[DFT (PBEsol)] Hf1 O6 Pb1 Sr2 (Fm3̄m), at 5 GPa: incompressibility = 174 GPa
[DFT-LDA] tin selenide (SnSe), ultrathin sheet, +2.4% biaxial strain in its plane: calculated E_gap = 0.88 eV